Computed values

compound & symmetry & system & theory & remark & result \\
\hline
Si-H scission by HF (aq., Si(GeH$_{3}$)(OH)$_{2}$-H cluster for SiGe) & - & 3 additional explicit water molecules, 1 M etchant, associative mechanism & ωB97M-V/SMD//B3LYP-D4 & this method missed its lab check & gas-phase electronic component of the free-energy barrier at 25 °C -12.7 kJ mol⁻¹; continuum solvation contribution to ΔG‡ at 25 °C 25.6 kJ mol⁻¹; ΔZPE‡ at 25 °C 4.1 kJ mol⁻¹; thermal enthalpy component of the free energy barrier at 25 °C -1.9 kJ mol⁻¹; contribution of the entropy of activation to ΔG‡ at 25 °C (−TΔS‡) 53.6 kJ mol⁻¹ \\
O-site N dopant in a-InGaZnO$_{4}$ (270 K/ps quench) & - & O site, defect-free cell: d(O–Ga) = 1.90 Å, d(O–Zn) = 1.98, 2.05 Å, d(O–In) = 2.19 Å & r2SCAN & a learned potential made the glass; not checked against measurements, and a related check on crystals missed; a single hole may be bound too weakly; one site in one model & effective correlation energy U 0.29 eV \\
AlN(10-10), with one NH2 on each top Al and one H on each top N & - & surface N atom (bonded to 3 Al, and to Al of the adsorbate; 1.7 Å below the adsorbate-free surface's top heavy atom) beside the adsorbed product of the step N-AlMe(OiPr)* + NH3 → N-Al(NH2)(OiPr)* + CH4 (earlier: AlMe2(OiPr) monomer binds at N-H and loses Me as CH4), coverage 1.08 per nm² & PBEsol ΔSCF on r²SCAN+rVV10 geometries & its lab check passed, but had no case like this; the product may have lower forms & N 1s core ionization energy (relative to the vacuum level of the surface with no adsorbate, calibrated using one experimental peak) 401.07 eV; N 1s core-level shift with respect to the substrate line 0.13 eV \\
tetragonal (P42/nmc) Hf0.5Zr0.5O2 with Mg on 3.12% of the cation sites and compensating vacancies on 1.56% of the O sites & - & clamped to the polar phase's (001) plane at 0% biaxial strain, in its own lowest orientation, one quasi-random Zr16Hf15MgO63 cell & r²SCAN+rVV10 & the cell is held, and may deform if free & effective frequency of the polar lattice vibrations 168 1/cm \\
Mo$_{3}$Al & Pm$\bar{3}$n & F trapped at a vacancy of Mo, F coordinated by 1 Al and 2 Mo & RPBE on rescaled r²SCAN geometries & not checked against measurements & ZPE-uncorrected E$_{bind}$(F_i–vacancy) with attraction taken as positive 3.09 eV; zero-point-corrected vacancy binding energy E$_{bind}$ of interstitial F (ZPE from r2SCAN, positive when binding is favorable) 3.12 eV \\
a-HfO$_{2}$ & - & reaction Hf-O + CH3OH → Hf-OCH3 + H-O of one molecule with one Hf-O bond, at one 2.4 Å bond picked for a low transition state, with the attacked Hf bonded to 6 O, and the leaving O to 4 Hf at angles of 88°, 122° and 132° to the bond, in the product & r²SCAN+rVV10 & a learned potential made the glass; other bonds change too; the attacked bond doesn't fully break & Bader charge on the attacked Hf atom 2.64 e; AIM charge on the departing oxygen atom -1.39 e; Bader charge q of the O from the incoming molecule -1.23 e; partial charge (Bader) on the transferred H 0.66 e \\
(Gd, Nb) co-doped monoclinic ZrO$_{2}$ (P21/c) with 12.5% Gd and 12.5% Nb on the cation sites & - & stress-free, Zr$_{24}$Gd$_{4}$Nb$_{4}$O$_{64}$ SQS supercell, one configuration & HSE06 on r²SCAN+rVV10 geometries & not checked against measurements & relative energy with respect to the ferroelectric Pca2_1 phase -32.4 meV per formula unit \\
the reaction SiH2SiH2* → 2 SiH2* on Co/Si-terminated CoSi(100) & - & - & rev-vdW-DF2 & not checked against measurements & energy of reaction with all species adsorbed separately 0.26 eV \\